Simulation summary

| Compound | Symmetry | Functional | Result |
|---|---|---|---|
| BaCu4Al2 | I4/mcm | r2SCAN | Ba-5d N(E_F) per eV per Ba atom 0.71; Cu-3d N(E_F) per eV per Cu atom 0.13; Al-3p N(E_F) per eV per Al atom 0.78 |
| B1 Ba2 In1 Pd6 | R-3m, #166 | r2SCAN | Ba-5d N(E_F) per eV per Ba atom 0.35; Pd-4d N(E_F) per eV per Pd atom 0.17; In-5s N(E_F) per eV per In atom 0.054; In-5p N(E_F) per eV per In atom 0.52; B-2p N(E_F) per eV per B atom 0.75 |
| Ni1 P2 V3 | Pmc2_1, #26 | r2SCAN | V-3d N(E_F) per eV per V atom 1.01; Ni-3d N(E_F) per eV per Ni atom 0.33; P-3p N(E_F) per eV per P atom 0.074 |
| Ag1 Au6 Mg1 | P-6m2, #187 | r2SCAN | Ag-4d N(E_F) per eV per Ag atom 0.045; Au-5d N(E_F) per eV per Au atom 0.094 |
| Mg3CuSn | Pmma | r2SCAN | Cu-3d N(E_F) per eV per Cu atom 0.050; Sn-5s N(E_F) per eV per Sn atom 0.067; Sn-5p N(E_F) per eV per Sn atom 0.42 |
| ThCr2Si2-type PrNi2As2 | - | r2SCAN | Pr-5d N(E_F) per eV per Pr atom 0.40; Ni-3d N(E_F) per eV per Ni atom 0.46; As-4s N(E_F) per eV per As atom 0.032; As-4p N(E_F) per eV per As atom 0.24 |
| Ge2 Pt7 Sc1 | I4/mmm, #139 | r2SCAN | Sc-3d N(E_F) per eV per Sc atom 0.15; Pt-5d N(E_F) per eV per Pt atom 0.22; Ge-4s N(E_F) per eV per Ge atom 0.044; Ge-4p N(E_F) per eV per Ge atom 0.20 |
| Co2PdPtSi2 | P4mm | r2SCAN | Co-3d N(E_F) per eV per Co atom 1.35; Pd-4d N(E_F) per eV per Pd atom 0.26; Pt-5d N(E_F) per eV per Pt atom 0.29; Si-3p N(E_F) per eV per Si atom 0.14 |
| Ti5Ni2Ge | I4/mcm | r2SCAN | Ti-3d N(E_F) per eV per Ti atom 1.18; Ni-3d N(E_F) per eV per Ni atom 0.42; Ge-4s N(E_F) per eV per Ge atom 0.011; Ge-4p N(E_F) per eV per Ge atom 0.11 |
| Al2 Pd9 Zr1 | P4/mmm, #123 | r2SCAN | Zr-4d N(E_F) per eV per Zr atom 0.36; Pd-4d N(E_F) per eV per Pd atom 0.50; Al-3p N(E_F) per eV per Al atom 0.14 |
| C1 S1 Ti1 Zr1 | P6_3mc, #186 | r2SCAN | Zr-4d N(E_F) per eV per Zr atom 0.29; Ti-3d N(E_F) per eV per Ti atom 0.50; C-2p N(E_F) per eV per C atom 0.026; S-3p N(E_F) per eV per S atom 0.028 |
| Nb1 Rh1 Si1 | Pnma, #62 | r2SCAN | Nb-4d N(E_F) per eV per Nb atom 0.29; Rh-4d N(E_F) per eV per Rh atom 0.20; Si-3p N(E_F) per eV per Si atom 0.045 |
| Ta2CrCo3 | R-3m | r2SCAN | Ta-5d N(E_F) per eV per Ta atom 0.83; Cr-3d N(E_F) per eV per Cr atom 0.56; Co-3d N(E_F) per eV per Co atom 0.79 |
| Mg1 Zn6 Zr5 | Immm, #71 | r2SCAN | Zr-4d N(E_F) per eV per Zr atom 0.98; Zn-3d N(E_F) per eV per Zn atom 0.012 |
| CuAu4Zn4 | I4/mmm | r2SCAN | Cu-3d N(E_F) per eV per Cu atom 0.080; Au-5d N(E_F) per eV per Au atom 0.066; Zn-3d N(E_F) per eV per Zn atom 0.005 |
| Au8 Ga2 Zn1 | P-1, #2 | r2SCAN | Au-5d N(E_F) per eV per Au atom 0.064; Zn-3d N(E_F) per eV per Zn atom 0.004; Ga-4s N(E_F) per eV per Ga atom 0.090; Ga-4p N(E_F) per eV per Ga atom 0.31 |